Simulation summary

InGaZnO₄ (amorphous), 13 O atoms (those within 4 Å of the defect) at interstitial H (charge -1; as H on metal; nearest metals In at 1.8 Å, In at 1.8 Å, Ga at 2.7 Å, Ga at 3.1 Å and In at 3.2 Å) by r²SCAN (remark: not checked against measurements; a learned potential made the glass; usually not the lowest form at this charge; without the cell's charged background, about 0.2 eV higher per unit of positive charge) → mean initial-state O 1s binding-energy shift (relative to the same atoms without the defect) -0.06 eV
OH-terminated amorphous SiO₂ (4.1 OH nm⁻²), reaction O-H* + MoO2Cl2 → O-MoO2Cl* + HCl at a full inhibitor layer of 2,2,6,6-tetramethyl-3,5-heptanedione (enol) (bound by Hthd + OH* → C11H19O2* + H2O; 1.4 per nm²), 1.45 nm² supercell, gas pressure 10 Pa by transition-state theory on r2SCAN+rVV10 (remark: not checked against measurements; one patch of a glass that a learned potential made; the reference layer relaxed to a lower form; the slab has a lower form; with estimated vibrations) → Arrhenius activation energy of the reaction from the adsorbed state (400 °C) 0.81 eV, log10 of the prefactor of the reaction from the adsorbed state in s⁻¹ (400 °C) 13.2, log10 of the rate constant of the reaction from the adsorbed state in s⁻¹ (400 °C) 7.2, log10 of the reverse rate constant in s⁻¹ (400 °C) 10.5, Arrhenius activation energy of desorption of the gaseous product (400 °C) 0.34 eV, log10 of the prefactor of desorption of the gaseous product in s⁻¹ (400 °C) 15.3
cyclo[CCCCH(O)CHCH] adsorbed on Mo(321) by r2SCAN+rVV10//rev-vdW-DF2 (remark: the same calculation in rev-vdW-DF2 missed its lab check) → formation energy (against H2O(g), CH4(g) and H2(g)) 5.65 eV
OH-terminated amorphous Al₂O₃ (7.2 OH nm⁻²), trichloro(cyclopentadienyl)hafnium adsorbed, 1.11 nm² supercell, gas pressure 10 Pa by transition-state theory on HSE06-D3(BJ)//r2SCAN+rVV10 (remark: not checked against measurements; includes a surface proton's move; one patch of a glass that a learned potential made; the slab has a lower form) → log10 of the equilibrium fractional coverage by the intact molecule, ignoring reactions (250 °C) 0.0
ditantalum nitride [P-3m1], random substitution of nitrogen by carbon, 6.1 defects per 100 lattice sites, i.e. 18% of the N sublattice by GGA-PBEsol → typical distance from C to the nearest C 3.09 Å, typical distance from C to the nearest N 3.08 Å, typical distance from C to the nearest Ta 2.16 Å, typical distance from N to the nearest N 3.08 Å, typical distance from N to the nearest Ta 2.16 Å, typical distance from Ta to the nearest Ta 2.96 Å
otherwise H-saturated Si(001)(2×1), reaction SiH3Cl(g) → SiH2Cl* + H* (dissociative adsorption) at the two atoms of one dimer (bare Si and bare Si), slab model with a 2.36 nm² lateral cell by HSE06-D3(BJ)//r2SCAN+rVV10 (remark: r2SCAN+rVV10 missed its lab check on barriers) → activation barrier (from the adsorbed state) 0.06 eV, transition-state energy (relative to the separated reactants) -0.51 eV, reverse barrier 2.05 eV
cyclo[C(CH₂CH₃)CH₂CH₂CHCHCH]* on Ru(10-11) by detailed balance with unit sticking on r2SCAN+rVV10//rev-vdW-DF2 (remark: the same calculation in rev-vdW-DF2 missed its lab check on binding energies) → log10 of the desorption rate constant in s⁻¹ (200 °C) -16.8, log10 of the desorption rate constant in s⁻¹ (300 °C) -10.6, log10 of the desorption rate constant in s⁻¹ (400 °C) -6.3
bare, unpassivated (-111) surface of the monoclinic polymorph of HfO₂, Hf atom (in C9H24HfN3; bonded to 3 N, and to 3 O of the surface) of the adsorbed product of the step Hf(NEtMe)4 → Hf(NEtMe)3* + NEtMe*, 0.76 nm⁻² coverage by r2SCAN ΔSCF on r2SCAN+rVV10 geometries (remark: its lab check passed, but had no case like this; the product may have lower forms; less sure for a transition metal in a compound) → core-level Hf 4f7/2 binding-energy shift (relative to the substrate's own line) -0.39 eV, initial-state part of the Hf 4f7/2 shift (relative to the substrate's own line) -0.32 eV, final-state (screening) part of the Hf 4f7/2 shift (relative to the substrate's own line) -0.07 eV
substitutional Mg at the Mo site 5.0 Å below the Si-terminated (112) surface of tetragonal MoSi₂ by BEEF-vdW on rescaled rev-vdW-DF2 geometries (remark: the same calculation in rev-vdW-DF2 missed its lab check on pure metals) → substitution energy (Mg taken from solid Mg, Mo returned to solid Mo) 3.02 eV
cobalt disilicide, (335) facet, fluorite-type, no reconstruction, stepped surface with (111) terraces ending in a full Si-Co-Si layer, edge termination ranked most stable by PBEsol at the midpoint of the chemical potential range, minimum coordination number 5 (on Si), 1 extra Si atom per period with respect to the crystal and its terraces by RPBE on rescaled PBEsol geometries (remark: not checked against measurements) → work function 4.8 eV
interstitial N₂ in amorphous In-Zn-O (In:Zn = 5:1), charge 0, as an N2 molecule, with N bonded to no metal, and N bonded to In at 2.61 Å by r²SCAN (remark: a learned potential made the glass) → N-N bond length 1.097 Å, highest harmonic wavenumber of the defect's atoms, with the host held 2347 cm-1, mean Bader charge of that N -0.06 e
amorphous indium gallium zinc oxide with an atomic ratio of In:Ga:Zn = 4:2:3, O atom (bonded to 2 In, 1 Ga and 1 Zn; 3.30 Å from the defect) at an O vacancy holding two H (charge +2; as one H on metal and a hydroxyl; the missing O was bonded to 4 In; nearest metals In at 2.1 Å, In at 2.3 Å, In at 2.6 Å, In at 2.6 Å and In at 3.3 Å) by HSE06 on r2SCAN geometries (remark: such values missed their lab check; a learned potential made the glass) → quadrupole coupling C_Q of ¹⁷O -3.45 MHz
amorphous indium-zinc oxide (1:2 In:Zn), O atom (bonded to 3 In; to 3 In and 1 Zn without the defect; 3.93 Å from the defect) at an O vacancy holding one H (charge +1; as H on metal; the missing O was bonded to 4 In; nearest metals In at 1.9 Å, In at 2.2 Å, In at 2.5 Å, Zn at 2.9 Å and In at 2.9 Å) by HSE06 on r2SCAN geometries (remark: such values missed their lab check; a learned potential made the glass) → quadrupole coupling C_Q of ¹⁷O 3.08 MHz
gas-phase dissociation BMe(OiPr)⁺ → BMe⁺ + OiPr by ωB97M-V//ωB97X-D3(BJ) (remark: not checked against measurements) → dissociation energy at 0 K 8.13 eV
isolated neutral Y–Rh atom pair, different orbitals for different spins, lowest state found by scalar-relativistic LDA (remark: unlike r2SCAN's) → net number of unpaired spins (0.5 Å apart) 0.00
loss of one H atom from adsorbed CH₃CH₂CH₂CH₂ to the Ir(211) surface, leaving CH₃CH₂CHCH₂* and H* by RPBE//rev-vdW-DF2 → activation barrier from the adsorbed reactant 0.29 eV